Calculated properties

Within HSE06 + SOC, electrons in Ga2TeSe2 [Cc] is found to have a maximum S²σ/τ at 300 K of 17 ×10¹⁰ W/(m K² s), a maximum S²σ/τ at 600 K of 44 ×10¹⁰ W/(m K² s) and a maximum S²σ/τ at 900 K of 68 ×10¹⁰ W/(m K² s). Lu$_2$GeO$_5$ [Pnma] was studied in r2SCAN meta-GGA, where its rms displacement u$_{rms}$ of Lu along [100] at T = 298 K equals 0.064 angstrom, its root-mean-square displacement of lutetium atoms along b at 298 K equals 0.058 angstrom, its u$_{rms}$ of Lu along c at 298 K equals 0.062 angstrom, its rms displacement u$_{rms}$ of Ge along [100] at T = 298 K equals 0.056 angstrom, its root-mean-square displacement of germanium atoms along b at 298 K equals 0.058 angstrom and its u$_{rms}$ of Ge along c at 298 K equals 0.054 angstrom. Free carriers (electrons) in potassium nickel(IV) periodate [P312] was studied in HSE06 + SOC, where its maximum S²σ/τ at 300 K equals 16 ×10¹⁰ W/(m K² s), its maximum S²σ/τ at 600 K equals 22 ×10¹⁰ W/(m K² s) and its maximum S²σ/τ at 900 K equals 23 ×10¹⁰ W/(m K² s). BaSrMgSbP [Cmc21] was studied in r2SCAN+rVV10, where its closest Mg–P contact distance equals 2.63 angstrom, its closest Mg–Sb contact distance equals 2.99 angstrom, its closest Sr–P contact distance equals 2.99 angstrom and its closest Ba–P contact distance equals 3.17 angstrom. Within r2SCAN + SOC, electrons in Ba3Bi2O6 [I4/mmm] (remark: The undoped crystal's own electrons and holes change the coefficient by 10 μV/K or more up to 10¹⁸ per cm³ at 600 K and up to 10¹⁹ at 900 K, and the second set's often at heavier doping and lower temperature too. Those values, of which some even have their sign reversed, hang on the gap, and on giving electrons and holes the same relaxation time. r2SCAN usually makes a gap too narrow. HSE06 gives these bands a gap of 1.01 eV) is found to have a Seebeck coefficient S at T = 900 K and doping concentration 1e+18 cm⁻³ of 100 μV/K, a Seebeck coefficient S at T = 900 K and doping concentration 1e+19 cm⁻³ of -337 μV/K, a Seebeck coefficient S at T = 900 K and doping concentration 1e+20 cm⁻³ of -304 μV/K and a Seebeck coefficient S at T = 900 K and doping concentration 1e+21 cm⁻³ of -109 μV/K. Nd$_3$GaO$_6$ [Cmc2$_1$] was studied in r2SCAN meta-GGA, where its largest linear electro-optic coefficient equals 2.00 pm/V, its maximum electro-optic figure of merit n³r equals 16.4 pm/V and its max. EO figure of merit n³r/ε$_r$ (ε$_r$ parallel to the field) equals 1.19 pm/V. Within HSE06 + SOC, Cu2O [P21/m] is found to have an intrinsic carrier concentration n$_i$ at T = 300 K of 4.5e+15 per cm³, an intrinsic carrier concentration n$_i$ at T = 600 K of 4.3e+17 per cm³ and an intrinsic carrier concentration n$_i$ at T = 900 K of 2.6e+18 per cm³. Within r2SCAN meta-GGA, ScMo2O7F [P2/c] (at 300 K) is found to have an a-axis κ$_{ph}$ within one 100 nm crystallite of 4.7 W m⁻¹ K⁻¹, a phonon thermal conductivity in the b direction inside one 100 nm grain of 3.1 W m⁻¹ K⁻¹ and a κ$_L$ along c in a single 100 nm grain of 4.2 W m⁻¹ K⁻¹. Ga$_4$SnO$_8$ [C2/m] was studied in r2SCAN meta-GGA (remark: without LO-TO splitting), where its highest optical phonon frequency at Γ equals 777 1/cm. Within r2SCAN+rVV10, MgZnTe$_2$ [Pna2$_1$] (at 300 K) is found to have a median mean free path of heat carriers of 290 nm, a median v$_g$ (heat carriers) of 1.8 km s⁻¹ and a median phonon lifetime (heat-carrying modes) of 140 ps. Ag$_6$RhF$_{12}$ [R$\bar{3}$] was studied in r2SCAN meta-GGA, where its per-axis rms displacement of Ag atoms from equilibrium at 298 K equals 0.130 angstrom, its per-axis rms displacement of Rh atoms from equilibrium at 298 K equals 0.106 angstrom and its per-axis rms displacement of F atoms from equilibrium at 298 K equals 0.162 angstrom. Within r2SCAN+U and HSE06, Mn$_3$Ga$_2$O$_8$ [C2/m] is found to have a strongest IR peak position of 511 1/cm, an absolute infrared intensity of the most intense band of 2580 km/mol, an infrared intensity sum of 10136 km/mol and a highest longitudinal-optic (LO) polar mode frequency of 819 1/cm.